Calculated properties

With r2SCAN+rVV10, we obtain for Li<sub>2</sub>TiSnO<sub>2</sub>(AsO<sub>4</sub>)<sub>2</sub> [P2<sub>1</sub>/m] (remark: or more) a maximum directional electron effective mass of 50 m_e.

With r2SCAN+rVV10, we obtain for Cs<sub>2</sub>Rb<sub>3</sub>Na<sub>2</sub>Ag<sub>8</sub>V<sub>5</sub>O<sub>20</sub> [I222] (remark: or more) a maximum directional electron effective mass of 50 m_e and a highest hole effective mass in any crystal direction of 50 m_e.